Simulation summary

With WC, we obtain for orthorhombic MoPd<sub>2</sub> in Immm (remark: doubtful: it includes the strain energy of another functional's geometry) a ΔE<sub>f</sub> of -0.14 eV/atom. Calculations on trigonal PbSe<sub>3</sub>SnZn in P3m1 with hybrid DFT (HSE06) (remark: doubtful: it includes the strain energy of another functional's geometry) yield a ΔE<sub>f</sub> of -0.47 eV/atom. With DFT (r2SCAN), we obtain for monoclinic ordered CaS<sub>0.8</sub>Se<sub>0.2</sub> in C2/m a ΔE<sub>f</sub> of -2.43 eV/atom. With DFT (LDA), we obtain for rhombohedral Ge<sub>2</sub>Sb<sub>2</sub>Sr in R-3m a ΔE<sub>f</sub> of -0.35 eV/atom. Calculations on rhombohedral Al<sub>2</sub>In<sub>3</sub>N<sub>2</sub>P<sub>3</sub> in R3m with DFT (PBEsol) yield a ΔE<sub>f</sub> of -0.24 eV/atom. With DFT (PBEsol), we obtain for C5H10N2S2 in C2/c (remark: doubtful: it includes the strain energy of another functional's geometry) a ΔE<sub>f</sub> of -0.10 eV/atom. Calculations on monoclinic ordered SnCd<sub>0.5</sub>Hg<sub>0.5</sub>Te<sub>2</sub> in P2/m with DFT (r2SCAN) yield a ΔE<sub>f</sub> of -0.22 eV/atom. With vdW-DF-cx, we obtain for monoclinic CrN<sub>2</sub>Ta in Cm (remark: doubtful: it includes the strain energy of another functional's geometry) a ΔE<sub>f</sub> of -1.22 eV/atom.